crystal & system & method & remark & reactive adsorption energy relative to the gas-phase molecule (negative = exothermic) [eV] \\
\hline
CF2 adsorbed on an amorphous Al2O3 surface carrying 7.2 F per nm² & coverage 0.90 per nm², reacted: split into CF (on Al and O) and F (on Al), 1 C-F bond opened & RPBE-D3//r2SCAN+rVV10 & not checked against measurements; one small patch, and a learned potential made the glass; the surface is metastable, as it has a lower form; other products may be lower & -2.97 \\